Computed values

1. Ga<sub>2</sub>AlNP<sub>2</sub> in P3m1, +3% isotropic strain within the (0001) plane: GGA-PBEsol volume 17.8 Å³ per atom
2. Pt2Mo-type VNi<sub>2</sub> in Immm, +1% uniaxial deformation along [001]: r²SCAN longest distance from Ni to its first shell of neighbours 2.553 Å, mean transverse strain -0.288 %
3. Fe2Pt in Cmmm, on the lattice of Fe2Co: MACE-MPA-0 (machine-learned potential) (remark: without LO-TO splitting) top optical phonon 328 cm⁻¹
4. Ba4Y3LuO10 in Cm, -1% biaxial strain in the (010) plane: GGA-PBEsol static permittivity 17.8
5. NaLiO2 in P-6m2: r²SCAN (remark: doubtful: two programs disagree under PBEsol) static permittivity 23.5
6. CaAgSeCl in R-3m: r²SCAN-L hole mass (harmonic mean over directions) 0.825 m_e
7. zinc-blende ZnS, (111) biaxial strain, ε<sub>∥</sub> = -3%, ε<sub>⊥</sub> = 0: HSEsol theoretical band gap 3.43 eV [measured: unstrained ZnS (zincblende, F-43m): band gap 3.8 eV (direct)]
8. LuO in P63/mmc: optB86b-vdW density of states within about 0.2 eV of the Fermi level 0.294 states/eV per atom, mean Fermi velocity 4.380 10⁵ m/s
9. MnFeCo<sub>2</sub>Ni<sub>6</sub> in Pm: MEAM (force field) transverse speed of sound in a polycrystal 3.041 km/s, elastic Debye temperature 452.9 K
10. NbRhCu<sub>4</sub> in F-43m: HSE lowest optical phonon at the zone centre (negative if imaginary) 86.77 cm⁻¹
11. Ba<sub>3</sub>GaN<sub>3</sub> in P6<sub>3</sub>/m: GGA-PBEsol volume 22.1 Å³ per atom
12. Mg<sub>2</sub>TeH<sub>2</sub> in I4/mmm: r²SCAN volume 14.7 Å³ per atom
13. Ba<sub>2</sub>Ta<sub>2</sub>O<sub>7</sub> in Imma, +2.4% [001]/[010] shear strain: vdW-DF2 energy relative to the unstrained cell 2.501 meV/atom, shear stress 2.110 GPa
14. YAgO in P4/nmm: HSE energy of formation -2.13 eV per atom
15. Fe<sub>2</sub>CrCSn in P4/mmm: HSE net moment 1.90 μB per atom
16. Si7C in Pmm2, on the lattice of Ge7C: SevenNet-0 (machine-learned potential) (remark: doubtful: it relaxed to a cell whose proportions differ from the given one's by over 8%; without LO-TO splitting) top optical phonon 566 cm⁻¹